Calculated properties

Q: What does HSE06 on r²SCAN geometries give for an O atom (bonded to 2 In and 1 Ga; 3.10 Å from the defect) at an O vacancy (charge +2; the missing O was bonded to 1 In, 1 Ga and 1 Zn; nearest metals In at 2.2 Å, Zn at 2.2 Å, Ga at 2.8 Å, Zn at 3.1 Å and In at 3.5 Å) in amorphous InGaZnO4 with a low mass density of 5.24 g cm⁻³ (remark: such values missed their lab check; a learned potential made the glass; includes a lasting rearrangement of the glass)?
A: The ¹⁷O quadrupole coupling constant (C_Q) is 5.52 MHz.

Q: What does LAK on r²SCAN geometries give for an O atom (bonded to 3 In and 1 Zn; 3.16 Å from the defect) at interstitial H (charge -1; as H on metal; nearest metals In at 2.0 Å, In at 2.0 Å, Zn at 2.8 Å, In at 2.9 Å and In at 3.8 Å) in amorphous In-Zn oxide (In:Zn = 1:1) (remark: such values missed their lab check; a learned potential made the glass; usually not the lowest form at this charge; the sign means little, as η is near 1)?
A: The ¹⁷O quadrupole coupling constant (C_Q) is -2.17 MHz.

Task: estimate the HSE06 on r²SCAN geometries result for an O atom (neighbours Ga at 1.90 Å (which has 4 O), Zn at 1.96 Å (4 O), In at 2.13 Å (5 O), Zn at 2.14 Å (4 O); 2.1 Å from the defect) at an O vacancy (charge +2; the missing O was bonded to 1 Ga and 2 Zn; nearest metals Zn at 2.0 Å, Ga at 2.1 Å, Zn at 2.3 Å, In at 3.5 Å and Ga at 3.6 Å) in a-InGaZnO (In:Ga:Zn = 4:2:3) (remark: such values missed their lab check; a learned potential made the glass).
Answer: ¹⁷O quadrupole coupling constant (C_Q) 2.09 MHz and η (EFG) 0.45

Q: What does LAK on r²SCAN geometries give for an O atom (bonded to 1 Ga and 2 Zn; 1.78 Å from the defect) at interstitial H (charge +1; as a hydroxyl; nearest metals Ga at 2.4 Å, Zn at 2.6 Å, In at 2.6 Å, Ga at 2.7 Å and Zn at 2.9 Å) in a-InGaZnO (In:Ga:Zn = 1:3:2) (remark: such values missed their lab check; a learned potential made the glass)?
A: The ¹⁷O quadrupole coupling constant (C_Q) is -3.25 MHz.